Crystal & Symmetry & System & Method & Formation enthalpy [eV] \\
\hline
NbLuO$_4$ & No. 13 & neutral vacant Lu site, 24-atom simulation cell, with respect to the elemental phases & MACE-MPA-0 (machine-learned potential) & 13.08 \\
GaIn$_3$Se$_3$S & No. 156 & neutral Ga on the S site, 32-atom simulation cell, with respect to the elemental phases & PET-OMat-S+D3(BJ) (machine-learned potential) & 3.00 \\